DFT results

HSE06 run on an O vacancy near the interface of amorphous Al2O3 on ZnO(11-20), 5.5 Å into the ZnO from interface 1, at a site bonded to 4 Zn (remark: one site in one model; this method missed its lab check) finished: isotropic Zn-67 hyperfine coupling of the atom with the most spin (charge state +1) = 99.0 MHz